Computed values

| Crystal | Space group | Theory | net spin moment [μB/atom] |
|---|---|---|---|
| Ca3PtI4 | P-3m1, trigonal | rev-vdW-DF2 | 0.0 |